First-principles data

r²SCAN predicts that the tungsten silicide WSi3 (space group I4/mmm, tetragonal) has a volume of 14.6 Å³/atom.

r²SCAN predicts that the manganese scandium nitride MnScN2 (space group P-4b2, tetragonal) has a volume of 10.5 Å³/atom.

r²SCAN predicts that intermetallic V2RuAg (space group P4/mmm, tetragonal) has a volume of 14.3 Å³/atom.

r²SCAN predicts that the copper magnesium oxide Cu2Mg2O3 (space group Pmn21, orthorhombic) has a volume of 9.8 Å³/atom.

r²SCAN predicts that intermetallic V2Mn (space group I4/mmm, tetragonal) has a volume of 12.4 Å³/atom.

PBEsol predicts that Co2Ni2Ca3NaN4 (space group Cmm2, orthorhombic) has a volume of 14.3 Å³/atom.

r²SCAN gives the hafnium tantalum carbide Hf2TaC3 (space group P63/mmc, hexagonal) a volume of 12.0 Å³/atom.

r²SCAN gives Ti3Ni3As (space group P1) (no spin) a volume of 13.5 Å³/atom.